DFT results

| Crystal | Case | Functional | Remark | Segregation energy from the same sort of site in bulk RuAl (negative if bound) (most stable site) [eV] |
|---|---|---|---|---|
| substitutional Cl on the Al site of the Σ9(221)[11̄0] symmetric tilt grain boundary in CsCl-type RuAl | segregant areal density 1.25 nm^-2 | PBEsol | not checked against measurements | -0.87 |